Computed values

We ran GFN1-xTB (tight binding) on B3N2P in Imm2, No. 44 (biaxial ε_∥ = +2.4%, (100) plane) (remark: without LO-TO splitting) and found that its maximum zone-center phonon frequency (no LO-TO splitting) is 922 1/cm.